PBEsol run on Si2CGe (space group I-42d, tetragonal) finished: bulk modulus = 133 GPa
HSE06@PBE run on NbN(110) slab (space group I41md, tetragonal), 7.1 Å thick layer finished: theoretical band gap = 0.4 eV; vs observed: bulk NbN (phase not stated): band gap = 0 eV (a metal, no gap)